First-principles data

Formula; Symmetry; Functional; Remark; Highest Γ-point phonon frequency [cm⁻¹]
orthorhombic strontium scandium titanium oxide (SrSc2TiO6); Pmc21; MACE-MPA-0 (machine-learned potential); without LO-TO splitting; 677